Computed values

* sandwich of non-crystalline SiO2 between TiN(001) slabs (oxygen content raised by 1.7 atoms per nm²), Ti atom (bonded to 4 N at 2.08 to 2.12 Å; 2.1 Å from the defect's centre; 2.1 Å into the electrode from the electrode's outer plane) at an N vacancy (4.2 Å into the electrode from the electrode's outer plane) in a stack: DFT-r2SCAN (remark: one small model of the interface) Bader charge of Ti (ground state) 1.31 e
* bare Mo(110) surface, Ti atom (bonded to 4 Cl, and to 2 Mo of the surface) of intact adsorbed TiCl4, coverage 0.89 × 10¹⁴ cm⁻²: r2SCAN on r2SCAN+rVV10 geometries (remark: partly dissociated, with a bond stretched by over 18%; at best metastable, as a reacted form is lower) Bader charge of Ti (ground state) 1.39 e, Bader charge of Ti (with the core hole, counting its charge) 1.03 e, adsorbate's gain of Bader electrons with the core hole (which overstates the charge transfer) 1.27
* fluorinated anatase TiO2(101), with 5.2 terminal F and 5.2 bridging F per nm², surface Ti atom (bonded to 5 O and F; 2.8 Å below the surface's top heavy atom; one of 6 alike): r2SCAN on r2SCAN+rVV10 geometries Bader charge of Ti (ground state) 2.34 e, Bader charge of Ti (with the core hole, counting its charge) 2.13 e
* Os [P63/mmc], Ti on Os's site at the I2 stacking fault on (0001): DFT-r2SCAN Bader charge of Ti (on the site nearest the fault plane) 1.53 e, distance from Ti to its nearest atom (on the site nearest the fault plane) 2.712 Å, Bader charge of Ti (far from the fault) 1.51 e, distance from Ti to its nearest atom (far from the fault) 2.688 Å, relaxation volume (far from the fault) 1.2 Å³